Simulation summary

Within PBE0-D3(BJ)/SMD//B3LYP-D4, the wet-etch step in which aqueous H3PO4 breaks the Si-O bond of SiH(OH)2-OSiH3 (a cluster representing HSQ) (3 additional explicit water molecules, 1 M etchant, associative mechanism) (remark: this method missed its lab check) is found to have a Gibbs energy of the reactant complex relative to the separated reactants (25 °C) of 11.4 kJ/mol, a Gibbs energy of the first transition state relative to the separated reactants (Si-O forms, 25 °C) of 52.0 kJ/mol, a Gibbs energy of the first intermediate relative to the separated reactants (adduct, 25 °C) of 42.6 kJ/mol, a Gibbs energy of the second transition state relative to the separated reactants (H transfer, 25 °C) of 62.0 kJ/mol, a Gibbs energy of the second intermediate relative to the separated reactants (adduct, 25 °C) of 64.1 kJ/mol and a Gibbs energy of the third transition state relative to the separated reactants (Si-O breaks, 25 °C) of 67.2 kJ/mol. Within LC-ωPBE-D3(BJ)/SMD//B3LYP-D4, the aqueous oxidation of the Ga-As bond of Ga(OH)2(H2O)-AsH2 (a cluster model of GaAs) by HO2⁻ (3 further explicit waters, etchant at 1 mol/L, multistep oxidation) (remark: this method missed its lab check; includes the metal's uptake of water; the metal may hold too few waters) is found to have a Gibbs energy of the reactant complex relative to the separated reactants (25 °C) of -37.9 kJ/mol, a Gibbs energy of the first transition state relative to the separated reactants (As-O forms, O-O breaks and 2 H transfers, 25 °C) of 78.8 kJ/mol, a Gibbs energy of the first intermediate relative to the separated reactants (with the bond whole and no new group other than water on the metal after the oxidant has split, 25 °C) of -302.3 kJ/mol, a Gibbs energy of the second transition state relative to the separated reactants (Ga-O forms, 25 °C) of -270.8 kJ/mol, a Gibbs energy of the second intermediate relative to the separated reactants (with the bond whole and a new group other than water on the metal after the oxidant has split, 25 °C) of -278.1 kJ/mol and a Gibbs energy of the third transition state relative to the separated reactants (Ga-As breaks and 2 H transfers, 25 °C) of -264.2 kJ/mol. the rupture of the silicon–silicon bond in a SiH2(SiH3)-SiH3 cluster representing silicon by HO2⁻ in aqueous medium without loss of the oxygen–oxygen bond (3 additional explicit water molecules, 1 M etchant, associative mechanism) was studied in PBE0-D3(BJ)/SMD//B3LYP-D4 (remark: this method missed its lab check), where its Gibbs energy of the reactant complex relative to the separated reactants (25 °C) equals 27.7 kJ/mol, its Gibbs energy of the first transition state relative to the separated reactants (Si-O forms, 25 °C) equals 33.1 kJ/mol, its Gibbs energy of the first intermediate relative to the separated reactants (adduct, 25 °C) equals 25.1 kJ/mol, its Gibbs energy of the second intermediate relative to the separated reactants (with the bond broken and a new group on the center, 25 °C) equals 61.6 kJ/mol and its Gibbs energy of the product complex relative to the separated reactants (25 °C) equals -39.7 kJ/mol. Within PBE0-D3(BJ)/SMD//B3LYP-D4, the aqueous cleavage of the Ga-As bond of Ga(OH)2(H2O)-AsH2 (a cluster model of GaAs) by HF (3 further explicit waters, etchant at 1 mol/L, a path on which the metal first binds the new group) (remark: this method missed its lab check; includes the metal's uptake of water; the metal may hold too few waters) is found to have a Gibbs energy of the reactant complex relative to the separated reactants (25 °C) of -14.7 kJ/mol, a Gibbs energy of the first transition state relative to the separated reactants (Ga-F forms, 25 °C) of 31.5 kJ/mol, a Gibbs energy of the first intermediate relative to the separated reactants (with the bond whole and a new group other than water on the metal, 25 °C) of -32.9 kJ/mol, a Gibbs energy of the second transition state relative to the separated reactants (H transfer, 25 °C) of 37.9 kJ/mol, a Gibbs energy of the second intermediate relative to the separated reactants (with the bond whole and a new group other than water on the metal, 25 °C) of 4.8 kJ/mol and a Gibbs energy of the third transition state relative to the separated reactants (Ga-As breaks, 25 °C) of 7.0 kJ/mol. the aqueous cleavage of the Si-O bond of Si(OSiH3)2Cl-OSiH3 (a cluster model of SiO2) by water (3 further explicit waters, in pure water, associative path) was studied in ωB97M-V/C-PCM//B3LYP-D4 (remark: this method missed its lab check), where its Gibbs energy of the reactant complex relative to the separated reactants (25 °C) equals 34.5 kJ/mol, its Gibbs energy of the first transition state relative to the separated reactants (Si-O forms, 25 °C) equals 48.2 kJ/mol, its Gibbs energy of the first intermediate relative to the separated reactants (adduct, 25 °C) equals 44.5 kJ/mol, its Gibbs energy of the second transition state relative to the separated reactants (H transfer, 25 °C) equals 74.5 kJ/mol, its Gibbs energy of the second intermediate relative to the separated reactants (adduct, 25 °C) equals 64.7 kJ/mol and its Gibbs energy of the third intermediate relative to the separated reactants (adduct, 25 °C) equals 53.5 kJ/mol. H2F3⁻-mediated Si–Si scission of SiH3-SiH3 (a cluster representing silicon) in aqueous medium (3 additional explicit water molecules, 1 M etchant, associative mechanism) was studied in ωB97M-V/SMD//B3LYP-D4 (remark: this method missed its lab check), where its Gibbs energy of the reactant complex relative to the separated reactants (25 °C) equals 28.1 kJ/mol, its Gibbs energy of the first transition state relative to the separated reactants (Si-F forms and 2 H transfers, 25 °C) equals 75.7 kJ/mol, its Gibbs energy of the intermediate relative to the separated reactants (adduct, 25 °C) equals 62.5 kJ/mol, its Gibbs energy of the second transition state relative to the separated reactants (Si-Si breaks and 2 H transfers, 25 °C) equals 89.8 kJ/mol and its Gibbs energy of the product complex relative to the separated reactants (25 °C) equals -75.9 kJ/mol. Within r2SCAN-D4/SMD//B3LYP-D4, the aqueous cleavage of the Ge-Ge bond of GeH2(GeH3)-GeH3 (a cluster model of germanium) by F⁻ with NH4⁺ (3 further explicit waters, etchant at 1 mol/L, its parts already together, direct path with no adduct) (remark: this method missed its lab check) is found to have a Gibbs energy of the reactant complex relative to the separated reactants (25 °C) of 24.6 kJ/mol, a Gibbs energy of the first intermediate relative to the separated reactants (with the bond broken and a new group on the center, 25 °C) of 139.9 kJ/mol, a Gibbs energy of the second intermediate relative to the separated reactants (with the bond broken and a new group on the center, 25 °C) of 141.5 kJ/mol, a Gibbs energy of the third transition state relative to the separated reactants (H transfer, 25 °C) of 144.8 kJ/mol and a Gibbs energy of the product complex relative to the separated reactants (25 °C) of 70.7 kJ/mol. Si-C bond breaking by HF in the water-solvated SiF3-CH3 cluster model of a low-permittivity organosilicate (3 additional explicit water molecules, 1 M etchant, associative mechanism) was studied in ωB97M-V/SMD//B3LYP-D4 (remark: this method missed its lab check), where its Gibbs energy of the reactant complex relative to the separated reactants (25 °C) equals 31.4 kJ/mol, its Gibbs energy of the first transition state relative to the separated reactants (Si-F forms and 2 H transfers, 25 °C) equals 43.9 kJ/mol, its Gibbs energy of the intermediate relative to the separated reactants (adduct, 25 °C) equals 26.1 kJ/mol, its Gibbs energy of the second transition state relative to the separated reactants (Si-O forms, Si-C breaks and 2 H transfers, 25 °C) equals 141.5 kJ/mol and its Gibbs energy of the product complex relative to the separated reactants (25 °C) equals -67.5 kJ/mol. Within PBE0-D3(BJ)/SMD//B3LYP-D4, the cleavage of the Si–N bond of the silicon nitride cluster model Si(NH2)F2-NH2 by H3PO4 in aqueous solution (3 additional explicit water molecules, 1 M etchant, associative mechanism) (remark: this method missed its lab check) is found to have a Gibbs energy of the reactant complex relative to the separated reactants (25 °C) of 10.4 kJ/mol, a Gibbs energy of the first transition state relative to the separated reactants (Si-O forms and H transfer, 25 °C) of 17.5 kJ/mol, a Gibbs energy of the first intermediate relative to the separated reactants (adduct, 25 °C) of 19.7 kJ/mol, a Gibbs energy of the second intermediate relative to the separated reactants (adduct, 25 °C) of -36.7 kJ/mol, a Gibbs energy of the third intermediate relative to the separated reactants (adduct, 25 °C) of -37.6 kJ/mol and a Gibbs energy of the third transition state relative to the separated reactants (H transfer, 25 °C) of -27.8 kJ/mol. the rupture of the Si–N linkage upon OH⁻ attack on Si(OH)3–NHSiF3 (a molecular model of silicon nitride) in aqueous media (3 additional explicit water molecules, 1 M etchant, associative mechanism) was studied in ωB97M-V/SMD//B3LYP-D4 (remark: this method missed its lab check), where its Gibbs energy of the reactant complex relative to the separated reactants (25 °C) equals -22.3 kJ/mol, its Gibbs energy of the first transition state relative to the separated reactants (Si-O forms and H transfer, 25 °C) equals 35.3 kJ/mol, its Gibbs energy of the first intermediate relative to the separated reactants (adduct, 25 °C) equals 3.9 kJ/mol, its Gibbs energy of the second transition state relative to the separated reactants (H transfer, 25 °C) equals 54.6 kJ/mol, its Gibbs energy of the second intermediate relative to the separated reactants (adduct, 25 °C) equals 54.5 kJ/mol and its Gibbs energy of the third transition state relative to the separated reactants (Si-N breaks, 25 °C) equals 56.0 kJ/mol. Within r2SCAN-D4/SMD//B3LYP-D4, Ge-H bond cleavage in GeH(SiH3)(OH)-H (SiGe cluster model) by aqueous OH⁻ (3 additional explicit water molecules, 1 M etchant, associative mechanism) (remark: this method missed its lab check) is found to have a Gibbs energy of the reactant complex relative to the separated reactants (25 °C) of 5.5 kJ/mol, a Gibbs energy of the first transition state relative to the separated reactants (Ge-O forms and H transfer, 25 °C) of 33.4 kJ/mol, a Gibbs energy of the first intermediate relative to the separated reactants (adduct, 25 °C) of 29.6 kJ/mol, a Gibbs energy of the second intermediate relative to the separated reactants (with the bond broken and a new group on the center, 25 °C) of 75.4 kJ/mol, a Gibbs energy of the third transition state relative to the separated reactants (H transfer, 25 °C) of 74.7 kJ/mol and a Gibbs energy of the product complex relative to the separated reactants (25 °C) of -1.8 kJ/mol. the reaction of HF with TaO(OH)2–OTaO(OH)2 (model compound for Ta2O5) that cleaves the Ta–O linkage in aqueous solution (3 additional explicit waters, etchant concentration 1 mol/L, via initial coordination of the entering group to the metal) was studied in PBE0-D3(BJ)/SMD//B3LYP-D4 (remark: this method missed its lab check; includes the metal's uptake of water; the metal may hold too few waters; forms with a further bridge, which can be much lower, were left out), where its Gibbs energy of the reactant complex relative to the separated reactants (25 °C) equals -32.3 kJ/mol, its Gibbs energy of the first transition state relative to the separated reactants (Ta-F forms, 25 °C) equals -10.3 kJ/mol, its Gibbs energy of the first intermediate relative to the separated reactants (with the bond whole and a new group other than water on the metal, 25 °C) equals -101.5 kJ/mol, its Gibbs energy of the second transition state relative to the separated reactants (2 H transfers, 25 °C) equals -38.0 kJ/mol, its Gibbs energy of the second intermediate relative to the separated reactants (with the bond whole and a new group other than water on the metal, 25 °C) equals -73.8 kJ/mol and its Gibbs energy of the third transition state relative to the separated reactants (Ta-O breaks, 25 °C) equals -19.1 kJ/mol. B-O bond breaking by acid hydrolysis (H3O⁺, aqueous) in the B(OH)2-OB(OH)2 cluster model of B2O3 (3 additional explicit water molecules, 1 M etchant, associative mechanism) was studied in DLPNO-CCSD(T)/CBS//B3LYP-D4 plus ωB97M-V/SMD solvation (remark: this method missed its lab check; probably too high, as the hydronium must stay beside the bond), where its Gibbs energy of the reactant complex relative to the separated reactants (25 °C) equals 29.9 kJ/mol, its Gibbs energy of the first transition state relative to the separated reactants (B-O forms, 25 °C) equals 69.3 kJ/mol, its Gibbs energy of the first intermediate relative to the separated reactants (adduct, 25 °C) equals 58.7 kJ/mol, its Gibbs energy of the second transition state relative to the separated reactants (H transfer, 25 °C) equals 64.9 kJ/mol, its Gibbs energy of the second intermediate relative to the separated reactants (adduct, 25 °C) equals 63.5 kJ/mol and its Gibbs energy of the third transition state relative to the separated reactants (B-O breaks and H transfer, 25 °C) equals 67.9 kJ/mol. the aqueous cleavage of the Ga-O bond of Ga(OH)2(H2O)-OZn(OH)(H2O)2 (a cluster model of an oxide of In, Ga, Zn or Sn, such as IGZO or ITO) by water (hydrolysis pathway, in pure water, 3 extra water molecules treated explicitly) was studied in LC-ωPBE-D3(BJ)/SMD//B3LYP-D4 (remark: this method missed its lab check; includes the metal's uptake of water; the metal may hold too few waters; forms with a further bridge, which can be much lower, were left out), where its Gibbs energy of the reactant complex relative to the separated reactants (25 °C) equals -2.2 kJ/mol, its Gibbs energy of the transition state relative to the separated reactants (Ga-O breaks, 25 °C) equals 45.2 kJ/mol and its Gibbs energy of the product complex relative to the separated reactants (25 °C) equals -0.1 kJ/mol. Within ωB97M-V/SMD//B3LYP-D4, OH⁻-induced splitting of GeH(GeH3)(SiH3)-SiH3 (SiGe model cluster) at its Ge–Si bond under aqueous conditions (3 extra explicit H2O, [etchant] = 1 M, direct route, no adduct) (remark: this method missed its lab check) is found to have a Gibbs energy of the reactant complex relative to the separated reactants (25 °C) of 31.1 kJ/mol, a Gibbs energy of the intermediate relative to the separated reactants (with the bond broken and a new group on the center, 25 °C) of 113.6 kJ/mol, a Gibbs energy of the second transition state relative to the separated reactants (H transfer, 25 °C) of 126.7 kJ/mol and a Gibbs energy of the product complex relative to the separated reactants (25 °C) of 33.9 kJ/mol. the aqueous cleavage of the Si-H bond of Si(BH3⁻)(SiH3)(OH)-H (a cluster model of silicon with boron) by water (direct mechanism in pure water, no adduct, 3 extra explicit H2O) was studied in r2SCAN-D4/SMD//B3LYP-D4 (remark: this method missed its lab check), where its Gibbs energy of the reactant complex relative to the separated reactants (25 °C) equals 13.5 kJ/mol, its Gibbs energy of the transition state relative to the separated reactants (Si-O forms, Si-H breaks and 3 H transfers, 25 °C) equals 126.0 kJ/mol and its Gibbs energy of the product complex relative to the separated reactants (25 °C) equals -64.3 kJ/mol. the aqueous reaction in which the HO2⁻ anion oxidizes the silicon–germanium bond of the SiGe model cluster SiH(GeH3)(SiH3)-GeH3 (extra explicit H2O: 3, etchant: 1 mol/L, reaction type: multistep oxidation) was studied in PBE0-D3(BJ)/SMD//B3LYP-D4 (remark: this method missed its lab check), where its Gibbs energy of the reactant complex relative to the separated reactants (25 °C) equals 17.7 kJ/mol, its Gibbs energy of the first transition state relative to the separated reactants (Si-O forms, 25 °C) equals 42.4 kJ/mol, its Gibbs energy of the intermediate relative to the separated reactants (adduct, 25 °C) equals 23.0 kJ/mol, its Gibbs energy of the second transition state relative to the separated reactants (Ge-O forms, Si-Ge breaks and O-O breaks, 25 °C) equals 47.4 kJ/mol and its Gibbs energy of the product complex relative to the separated reactants (25 °C) equals -387.7 kJ/mol. the aqueous oxidation of the Si-As bond of Si(OH)3-AsH2 (a cluster model of arsenic-doped silicon) by peracetic acid (extra explicit H2O: 3, etchant: 1 mol/L, reaction type: multistep oxidation) was studied in ωB97M-V/C-PCM//B3LYP-D4 (remark: this method missed its lab check), where its Gibbs energy of the reactant complex relative to the separated reactants (25 °C) equals 25.3 kJ/mol, its Gibbs energy of the first transition state relative to the separated reactants (As-O forms and O-O breaks, 25 °C) equals 90.0 kJ/mol, its Gibbs energy of the first intermediate relative to the separated reactants (with the bond whole after the oxidant has split, 25 °C) equals -223.5 kJ/mol, its Gibbs energy of the second transition state relative to the separated reactants (Si-O forms, 25 °C) equals -208.4 kJ/mol, its Gibbs energy of the second intermediate relative to the separated reactants (adduct after the oxidant has split, 25 °C) equals -222.5 kJ/mol and its Gibbs energy of the third transition state relative to the separated reactants (Si-As breaks, 25 °C) equals -217.0 kJ/mol. the reaction of HCl with Ga(OH)2(H2O)–PH2 (model compound for GaP) that cleaves the Ga–P linkage in aqueous solution (3 more waters included explicitly, 1 mol dm⁻³ etchant with its components already associated, metal first takes up the new ligand) was studied in PBE0-D3(BJ)/SMD//B3LYP-D4 (remark: this method missed its lab check; includes the metal's uptake of water; the metal may hold too few waters), where its Gibbs energy of the reactant complex relative to the separated reactants (25 °C) equals -32.1 kJ/mol, its Gibbs energy of the first intermediate relative to the separated reactants (with the bond whole and a new group other than water on the metal, 25 °C) equals -59.9 kJ/mol, its Gibbs energy of the second transition state relative to the separated reactants (3 H transfers, 25 °C) equals 1.0 kJ/mol, its Gibbs energy of the second intermediate relative to the separated reactants (with the bond whole and a new group other than water on the metal, 25 °C) equals -29.5 kJ/mol and its Gibbs energy of the product complex relative to the separated reactants (25 °C) equals -39.7 kJ/mol. Within ωB97M-V/C-PCM//B3LYP-D4, acid hydrolysis of the Si–N bond in the silicon nitride cluster model SiH(OH)2-NHSiH3 by H3O⁺ in aqueous solution (3 additional explicit water molecules, 1 M etchant, associative mechanism) (remark: this method missed its lab check) is found to have a Gibbs energy of the reactant complex relative to the separated reactants (25 °C) of 21.7 kJ/mol, a Gibbs energy of the intermediate relative to the separated reactants (adduct, 25 °C) of 14.5 kJ/mol, a Gibbs energy of the second transition state relative to the separated reactants (Si-N breaks and H transfer, 25 °C) of 24.7 kJ/mol and a Gibbs energy of the product complex relative to the separated reactants (25 °C) of -42.1 kJ/mol. the aqueous cleavage of the Ge-Ge bond of GeF3-GeH3 (a cluster model of germanium) by HF (3 further explicit waters, etchant at 1 mol/L, associative path) was studied in ωB97M-V/C-PCM//B3LYP-D4 (remark: this method missed its lab check), where its Gibbs energy of the reactant complex relative to the separated reactants (25 °C) equals 29.5 kJ/mol, its Gibbs energy of the intermediate relative to the separated reactants (adduct, 25 °C) equals 16.4 kJ/mol, its Gibbs energy of the second transition state relative to the separated reactants (Ge-O forms, Ge-Ge breaks and H transfer, 25 °C) equals 184.4 kJ/mol and its Gibbs energy of the product complex relative to the separated reactants (25 °C) equals 24.4 kJ/mol. ethylenediamine-mediated hydrolysis of the Si–O linkage in the SiO2 model compound Si(OH)2F-OSiH3 under aqueous conditions (3 additional explicit water molecules, 1 M etchant, associative mechanism) was studied in r2SCAN-D4/SMD//B3LYP-D4 (remark: this method missed its lab check), where its Gibbs energy of the reactant complex relative to the separated reactants (25 °C) equals -18.2 kJ/mol, its Gibbs energy of the first transition state relative to the separated reactants (Si-O forms and 2 H transfers, 25 °C) equals 22.7 kJ/mol, its Gibbs energy of the intermediate relative to the separated reactants (adduct, 25 °C) equals -5.3 kJ/mol, its Gibbs energy of the second transition state relative to the separated reactants (Si-O breaks, 25 °C) equals 20.0 kJ/mol and its Gibbs energy of the product complex relative to the separated reactants (25 °C) equals -17.7 kJ/mol. Within ωB97M-V/C-PCM//B3LYP-D4, the aqueous cleavage of the Si-O bond of Si(OH)-O at a bridgehead of the cage Si(OSiH2O)3SiH (a cluster model of SiO2) by OH⁻ (3 additional explicit water molecules, 1 M etchant, associative mechanism) (remark: this method missed its lab check) is found to have a Gibbs energy of the reactant complex relative to the separated reactants (25 °C) of -18.5 kJ/mol, a Gibbs energy of the first transition state relative to the separated reactants (Si-O forms and 2 H transfers, 25 °C) of 39.1 kJ/mol, a Gibbs energy of the intermediate relative to the separated reactants (adduct, 25 °C) of -1.1 kJ/mol, a Gibbs energy of the second transition state relative to the separated reactants (Si-O breaks, 25 °C) of 13.8 kJ/mol and a Gibbs energy of the product complex relative to the separated reactants (25 °C) of -28.7 kJ/mol. the breaking of the germanium-germanium bond in GeH(OH)2-GeH3 (a molecular model of germanium) by the HF2⁻ ion in water (3 additional explicit water molecules, 1 M etchant, associative mechanism) was studied in ωB97M-V/C-PCM//B3LYP-D4 (remark: this method missed its lab check), where its Gibbs energy of the reactant complex relative to the separated reactants (25 °C) equals 17.1 kJ/mol, its Gibbs energy of the first transition state relative to the separated reactants (Ge-F forms, 25 °C) equals 46.8 kJ/mol, its Gibbs energy of the first intermediate relative to the separated reactants (adduct, 25 °C) equals 32.3 kJ/mol, its Gibbs energy of the second transition state relative to the separated reactants (Ge-Ge breaks, 25 °C) equals 110.5 kJ/mol, its Gibbs energy of the second intermediate relative to the separated reactants (with the bond broken and a new group on the center, 25 °C) equals 108.4 kJ/mol and its Gibbs energy of the third transition state relative to the separated reactants (2 H transfers, 25 °C) equals 112.8 kJ/mol.